Computed values

r2SCAN ΔSCF gives an O atom (of a hydroxyl; neighbours Zn at 1.98 Å (which has 4 O), In at 2.31 Å (5 O), In at 2.49 Å (5 O); H at 0.978 Å; 0.98 Å from the defect) at interstitial H (charge -1; as a hydroxyl; nearest metals Zn at 2.4 Å, In at 2.5 Å, Zn at 2.7 Å, In at 2.9 Å and In at 3.0 Å) in a-InGaZnO (In:Ga:Zn = 2:1:2) (remark: a learned potential made the glass; it may ionize in a larger cell; metals trap two of the electrons, and in HSE06 such forms are almost never as stable as charge +1; without the cell's charged background, about 0.2 eV higher per unit of positive charge) a core-level O 1s binding-energy shift (relative to its element's mean in the defect-free film) of 0.95 eV. HSE06 ΔSCF on r2SCAN+rVV10 geometries gives an O atom (in C13H17O4Zr; bonded to C and Zr; accepting 2 H bonds from O) of the adsorbed product of the step O-Zr(MeCp)2(OMe)* + O3 → O-Zr(MeCp)(OMe)(MeCpO3)* (earlier: Zr(MeCp)2Me(OMe) binds at O-H and loses Me as CH4) on α-cristobalite SiO2(101) with 4.9 single silanols per nm² (coverage 0.61 per nm²) (remark: not checked against measurements; the product may have lower forms) a core-level O 1s binding-energy shift (relative to O bonded to C and Zr in gaseous Zr(MeCp)2Me(OMe)) of 1.46 eV.